Simulation summary

Au6 cluster adsorbed on monolayer MoTe₂, lowest form found, unreacted with the surface by r2SCAN+rVV10 (remark: this method missed its lab check; the flat form isn't level) → binding energy per atom relative to isolated adatoms (positive = bound) 1.20 eV, E/atom above the bulk metal 1.23 eV, average energy per atom needed to remove all atoms of the cluster from the surface to vacuum as free atoms 2.59 eV, reaction energy for dissociation into adsorbed fragments of 4 and 2 atoms 1.86 eV, reaction energy for dissociation into adsorbed fragments of 3 and 3 atoms 2.47 eV
cleavage of the Ge–O bond by aqueous F⁻ in the Ge(OH)₃-OGe(OH)₃ cluster model of GeO₂, 4 further explicit waters, etchant at 1 mol/L, associative path by PBE0-D3(BJ)/SMD//B3LYP-D4 (remark: this method missed its lab check; the change with temperature is unreliable) → log10 of the Eyring rate constant per bond (s⁻¹) at 80 °C and 1 M etchant 4.3
V_O–N pair near the SiO₂/GaN heterointerface on the polar faces, 0.7 Å into the amorphous SiO2 from interface 1, the Ga face, (0001), of GaN against SiO2 by hybrid DFT (HSE06) (remark: one site in one model; shallow levels aren't counted) → most stable defect charge state with the Fermi energy at the valence-band maximum of GaN 1 e, stable charge q at the GaN conduction-band edge Fermi level position -1 e
diamond(111), with one H on each top C atom, after adsorbing 2.3 HF per nm², removal of one surface atom as CF2(g), 0.88 nm² cell by HSE06//r2SCAN+rVV10 (remark: not checked against measurements; a rebuilt layer, which a real surface needn't reach; an upper bound) → E_rem, lowest value among the sites found, any ligands sourced from the surface 5.97 eV
gaseous Si(NMe2)2(OiPr), name: bis(dimethylamido)(isopropoxo)silicon by G0W0@ωB97X-D3(BJ)//ωB97X-D3(BJ) (remark: not checked against measurements) → negative of the energy of occupied level 7 relative to vacuum, counted from the highest, degenerate levels grouped 12.9 eV, negative of the energy of occupied level 8 relative to vacuum, counted from the highest, degenerate levels grouped 13.1 eV, negative of the energy of occupied level 9 relative to vacuum, counted from the highest, degenerate levels grouped 13.2 eV, negative of the energy of occupied level 10 relative to vacuum, counted from the highest, degenerate levels grouped 13.8 eV, negative of the energy of occupied level 11 relative to vacuum, counted from the highest, degenerate levels grouped 13.9 eV, negative of the energy of occupied level 12 relative to vacuum, counted from the highest, degenerate levels grouped 14.8 eV
reaction Al(Me-amd)(C2H5)* → Al(Me-amd)* + C2H5* on Al/Cu-terminated θ-CuAl2(101), Me-amd: N,N'-dimethylacetamidinate by harmonic transition-state theory on r2SCAN+rVV10//rev-vdW-DF2 (remark: the same calculation in rev-vdW-DF2 missed its lab check on barriers) → log10 of the forward rate constant in s⁻¹ at 200 °C 6.6, log10 of the forward rate constant in s⁻¹ at 300 °C 7.8, log10 of the forward rate constant in s⁻¹ at 400 °C 8.6, log10(k_rev/s⁻¹) at 300 °C, per site at unit coverages 8.3
amorphous mixed oxide of indium, gallium and zinc in the atomic proportions 3:1:2, In atom (with a share of the trapped electrons; neighbours O at 2.17, 2.26, 2.30 and 2.36 Å; nearest metal Zn at 2.75 Å; 2.96 Å from the defect) at interstitial H (charge -1; as a hydroxyl; nearest metals In at 2.5 Å, In at 2.6 Å, Zn at 2.6 Å, Zn at 2.7 Å and Zn at 2.7 Å) by LAK ΔSCF on r2SCAN geometries (remark: not checked against measurements; a learned potential made the glass; metals trap two of the electrons, and in HSE06 such forms are almost never as stable as charge +1; includes a lasting rearrangement of the glass; without the cell's charged background, about 0.2 eV higher per unit of positive charge) → In 3d core-level binding energy shift relative to the In average in the defect-free film -0.32 eV
W (Pm-3n), He migration by the interstitial mechanism by RPBE on rescaled r2SCAN geometries (remark: not checked against measurements) → classical energy barrier to three-dimensional migration (no ZPE) 0.10 eV, 3D diffusion barrier with r2SCAN zero-point correction 0.08 eV
amorphous Ga-Zn oxide (Ga:Zn = 1:5), Zn atom (bonded to 5 O; to 4 O without the defect; 3.71 Å from the defect) at interstitial H (charge -1; as a hydroxyl; nearest metals Zn at 2.5 Å, Zn at 2.5 Å, Zn at 2.8 Å, Zn at 2.9 Å and Ga at 3.0 Å) by DFT (r2SCAN) (remark: not checked against measurements; a learned potential made the glass; metals trap two of the electrons, and in HSE06 such forms are almost never as stable as charge +1; includes a lasting rearrangement of the glass; without the cell's charged background, about 0.2 eV higher per unit of positive charge; with the core hole its sign may differ) → Zn 1s BE shift (initial state only) vs. mean Zn BE of the defect-free film -0.20 eV, defect-induced initial-state shift in the Zn 1s binding energy of the same atom -0.23 eV
SiH₂Cl₂* → SiH₂Cl* + Cl* on CoSi₂(111), Si-terminated, 0.7 iPr-DAD nm⁻² precoverage, 1.49 nm² cell, iPr-dad: 1,4-diisopropyl-1,4-diazabutadiene by harmonic transition-state theory on RPBE//rev-vdW-DF2 → log10(k_rev/s⁻¹) at 300 °C, per site at unit coverages 0.2, log10 of the unblocked reaction probability per gas-surface encounter at 300 °C (no blocking by the layer) -12.6
IGZO (#10), nitrogen-for-oxygen substitution paired with a zinc antisite on the gallium site, with its cations ordered, on the O site with 2 Ga + 2 Zn neighbours at a mean 2.03 Å, net spin 1 μB at charge -1 and 0 μB at charge -2 by DFT (r2SCAN) (remark: the pair isn't bound at some charges; such values missed their lab check) → relaxation energy in charge state -1, from the equilibrium geometry of charge state -2 0.83 eV, S_HR in charge state -1, from the geometry of charge state -2 37, effective phonon energy ħΩ in charge state -1, along the -1/-2 configuration coordinate 17 meV, relaxation energy in charge state -2, from the equilibrium geometry of charge state -1 0.98 eV, S_HR in charge state -2, from the geometry of charge state -1 38, effective phonon energy ħΩ in charge state -2, along the -1/-2 configuration coordinate 21 meV
wurtzite gallium nitride, beryllium-for-gallium substitution paired with a fluorine-for-nitrogen substitution, charge -1, C1 but nearly Cs symmetry by PBEsol at r2SCAN's lattice → fluorine–beryllium bond distance in the defect center 1.627 angstrom